DFT results

LAK on r²SCAN geometries run on amorphous InGaZnO4, In atom (bonded to 4 O; to 5 O without the defect; 2.74 Å from the defect) at an O vacancy (charge 0; the missing O was bonded to 2 In, 1 Ga and 1 Zn; nearest metals Ga at 1.4 Å, In at 2.0 Å, Zn at 2.5 Å, In at 2.7 Å and Zn at 3.2 Å) (remark: such values missed their lab check, which had only other elements; a learned potential made the glass) finished: ¹¹⁵In quadrupolar coupling constant C_Q = -126 MHz